H interstitial near the interface of SiO2 and Si0.75Ge0.25(001) strained to Si, 2.0 Å into the amorphous SiO2 from interface 2, bonded to 1 O at charge +1, bonded to 1 H at charge -1 | TASK (remark: one site in one model; the defect moves or rebonds away from this site; its depth differs with its charge; the same calculation in HSE06 missed its lab check) | +1/-1 CTL relative to the Si0.75Ge0.25 VBM 0.20 eV
diamond cubic Si, oxygen in an interstitial position adjacent to carbon in an interstitial position, charge +1, spin 1/2, about Cs symmetry | hybrid DFT (HSE06) (remark: sensitive to the k-mesh) | total spin-up minus spin-down population of the C atoms 0.54 electrons | total spin-up minus spin-down population of the O atoms 0.00 electrons | total spin-up minus spin-down population of the Si atoms 0.46 electrons
TiN(111) covered by a complete O layer continuing the N sublattice, with H on one third of the O atoms, 3-hexyne adsorbed, 0.93 nm² cell, gas at 10 Pa | transition-state theory on rev-vdW-DF2//r2SCAN+rVV10 (remark: not checked against measurements) | lg θeq for molecular adsorption at 250 °C, with no reactions considered -6.2
rocksalt MgO/CaO (001) superlattice, 1 and 1 cation planes in turn, stress-free | HSE06 on r2SCAN+rVV10 geometries (remark: not checked against measurements) | energy relative to 0.5 rock-salt MgO + 0.5 rock-salt CaO 346.4 meV per formula unit
a-InGaZnO (In:Ga:Zn = 3:1:2), O atom (bonded to 2 In and 1 Zn; 3.40 Å from the defect) at interstitial H (charge +1; as a hydroxyl; nearest metals Zn at 2.3 Å, Ga at 2.4 Å, Zn at 2.7 Å, In at 2.8 Å and Ga at 2.9 Å) | HSE06 on r2SCAN geometries (remark: such values missed their lab check; a learned potential made the glass) | ¹⁷O C_Q 5.39 MHz
bare Co(0001), surface Co atom (bonded to 12 Co; 1.9 Å below the surface's top heavy atom; one of 16 alike) | PBEsol ΔSCF on r2SCAN+rVV10 geometries (remark: about the mean of a spin-split line) | EB(Co 2p3/2) − EB(substrate Co 2p3/2) 0.08 eV
gallium-doped Hf0.5Zr0.5O2, monoclinic P21/c polymorph, 6.25% cation-site substitution, 1.56% of O sites vacant as compensation, clamped to the polar phase's (001) plane at -3% biaxial strain, in its own lowest orientation, one quasi-random Hf15Zr15Ga2O63 cell | DFT (LDA) (remark: not checked against measurements) | smallest pseudocubic lattice constant 4.836 Å | intermediate pseudocubic lattice constant 5.030 Å | longest cell edge in the pseudocubic setting 5.350 Å
a-InGaZnO (In:Ga:Zn = 10:1:1), O atom (bonded to 4 In; 2.90 Å from the defect) at interstitial H (charge -1; as a hydroxyl; nearest metals In at 2.5 Å, In at 2.8 Å, In at 2.8 Å, Ga at 2.8 Å and Zn at 2.9 Å) | HSE06 on r2SCAN geometries (remark: such values missed their lab check; a learned potential made the glass; it may ionize in a larger cell; metals trap two of the electrons, and in HSE06 such forms are almost never as stable as charge +1; includes a lasting rearrangement of the glass) | ¹⁷O C_Q -2.84 MHz
atomic H adsorbed on Ru(0001), with a full layer of H in fcc hollows, coverage 0.99 per nm² | r2SCAN+rVV10 | q_ads (Bader, net) -0.06 e | adsorption-induced work function change -0.06 eV | size of the Hirshfeld-partitioned spin moment on the adsorbed species 0.00 μ_B
isolated system of one neutral fluorine atom and one neutral silicon atom, lowest electronic state found, the interaction energy over the bare nuclei's repulsion | scalar-relativistic r2SCAN (remark: not checked against measurements) | screening function φ(0.8 Å) 0.0325 | screening function φ(0.9 Å) 0.0190 | screening function φ(1 Å) 0.00994 | screening function φ(1.1 Å) 0.00396 | screening function φ(1.2 Å) 7.21e-05 | screening function φ(1.3 Å) -0.00241
heavily germanium-doped GaN (P63mc, 6.25% of the nitrogen replaced, 2.7×10²¹ dopant atoms/cm³), periodic array of neutral dopants, at the undoped r2SCAN lattice, no spin-orbit coupling | HSE06 on r2SCAN geometries (remark: not checked against measurements; the valence band edge is ill-defined) | calculated mean energy of the minority-spin Ge p level in the gap (above the valence band edge) 0.91 eV | calculated bottom of the minority-spin Ge p level in the gap (above the valence band edge) 0.47 eV | calculated top of the minority-spin Ge p level in the gap (above the valence band edge) 1.38 eV | filling of the minority-spin Ge p level in the gap 100 % | share on Ge of the minority-spin Ge p level in the gap 32 %
tetragonal (P42/nmc) HfO2 with Gd on 3.12% of the cation sites and Nb on 3.12% of the cation sites, stress-free, one quasi-random Hf30GdNbO64 cell | r2SCAN+rVV10 (remark: not checked against measurements) | smallest pseudocubic lattice constant 5.055 Å | intermediate pseudocubic lattice constant 5.060 Å | longest cell edge in the pseudocubic setting 5.188 Å